Simulation summary

## amorphous SiO2 with 4.1 Si-CH3 per nm², etch step (*O)2Si(CH3)2 + H2O(g) → (*O)2Si(CH3)(OH) + CH4(g) (H2O replacing CH3), at the Si that starts bonded to O at 1.64, O at 1.65, C at 1.84 and C at 1.85 Å, whose 1.85 Å bond breaks, 1.45 nm² cell
HSE06-D3(BJ)//r2SCAN+rVV10 results
remark: not checked against measurements; a better way to the gas may need less; may include the release of crowding strain; one patch of a glass that a learned potential made; one site of one small amorphous model
desorption energy of the gaseous product: 0.29 eV

## Ir(111) with 8.8×10¹⁴ O/cm² on its terrace, etch step *IrO + *O → IrO2(g) (the Ir is an adatom, and takes O from the terrace), surface area of 1.02 nm² per cell
r2SCAN+rVV10 results
remark: not checked against measurements; a structure isn't fully relaxed; the open-shell product is less sure
desorption energy of the gaseous product: 3.56 eV